DFT results

amorphous In-Ga-Zn oxide (In:Ga:Zn = 2:1:2), In atom (bonded to 5 O; 3.82 Å from the defect) at interstitial H (charge -1; as H on metal; nearest metals Zn at 1.8 Å, In at 1.9 Å, Zn at 2.4 Å, In at 3.3 Å and Zn at 3.4 Å) by r²SCAN (remark: such values missed their lab check, which had only other elements; a learned potential made the glass; usually not the lowest form at this charge) => QCC C_Q for In-115 190 MHz, quadrupolar asymmetry 0.52
Al8Mo3 in C2/m, #12, molybdenum vacancy, angle between the a and c axes of 101° by PBEsol + transition-state theory with r2SCAN vibrations (remark: the same calculation in r2SCAN missed its lab check on diffusion in compounds; a lower path may exist; the path runs obliquely to this direction) => log10 of the defect diffusion coefficient along the a axis in cm²/s at 300 °C -37.1
baddeleyite-type hafnium dioxide, zirconium incorporated on the hafnium sublattice, charge -1, spin 1/2, about C1 symmetry, nucleus: Hf with 7 O at 2.06 to 2.25 Å, 3.41 Å from the atom with the most spin by HSE06 (remark: hardly checked against measurements for such a metal; the orbital term is left out, and may be large; the isotropic part lacks core polarization) => ¹⁷⁷Hf Fermi contact hyperfine interaction 12.9 MHz, ¹⁷⁷Hf anisotropic hyperfine parameter b (A∥ = a + 2b) -0.69 MHz
individual Mo atom on the (110) surface of Ag by r2SCAN+rVV10 (remark: the adatom is metastable, as it's lower once it enters or rearranges the surface) => place-exchange energy with a surface atom -0.332 eV
alpha-quartz SiO2 in P3221, interstitial Fe, in the lowest form on its migration path by r²SCAN (remark: the supercell may bias an open shell's anisotropy; not checked against measurements) => lowest principal elastic dipole moment at charge +2 and E_F = E_v (positive sign: defect expands the lattice) -1.2 eV, intermediate principal value of the elastic dipole tensor (positive = expansive) for charge state +2, Fermi level at the VBM -0.5 eV, highest elastic dipole principal value for the defect with charge +2, Fermi level at the top of the valence band (expansion positive) 4.7 eV
bare Mo(110), C atom (bonded to 2 H, C and Ru, and to 3 Mo of the surface) of intact adsorbed (2,4-dimethylpentadienyl)(ethylcyclopentadienyl)ruthenium, coverage 0.89 per nm² by PBEsol ΔSCF on r2SCAN+rVV10 geometries (remark: not checked against measurements; partly dissociated, with a bond stretched by over 18%) => core-level C 1s binding-energy shift (relative to C bonded to 2 H, C and Ru in gaseous Ru(EtCp)(dmpd), after adding the adsorbate-free surface's work function) 0.63 eV
HfO2/SiO2 on Si(001) (model 2), O atom (bonded to 2 Si at 1.61 to 1.72 Å with an angle of 159°; 1.7 Å from the defect's centre; 0.1 Å into the amorphous SiO2 from the Si/SiO2 interface at the channel's upper face) at a Si dangling bond (backed by two Si and one O) (charge -1; 0.2 Å into the Si from the Si/SiO2 interface at the channel's upper face) in a stack by HSE06 (remark: one small model of the interface) => ground-state intrinsic atomic orbital (IAO) charge on the oxygen atom -0.90 e
amorphous In-Ga-Zn oxide (In:Ga:Zn = 10:1:1), O atom (of a hydroxyl; neighbours In at 2.23 Å (which has 6 O), In at 2.35 Å (6 O), In at 2.41 Å (6 O); H at 0.971 Å; 0.97 Å from the defect) at interstitial H (charge +1; as a hydroxyl; nearest metals In at 2.5 Å, In at 2.6 Å, In at 2.6 Å, In at 2.9 Å and In at 3.1 Å) by r2SCAN with a full core hole (remark: such values missed their lab check; a learned potential made the glass) => oxygen K-edge absorption threshold shift ΔE relative to the same atom in the absence of the defect 1.87 eV, O K-edge XANES centroid shift (same atom, with defect minus without) 1.00 eV